DFT (PBEsol) run on Mg8CuAuO10 (P4/m) finished: average DOS within approximately ±0.4 eV of the Fermi level = 0.331 states/eV per atom
DFT (PBEsol) run on In₂PSb(010) slab (Cm, no. 8), t_film = 6.6 Å finished: E_surf = 0.54 J/m^2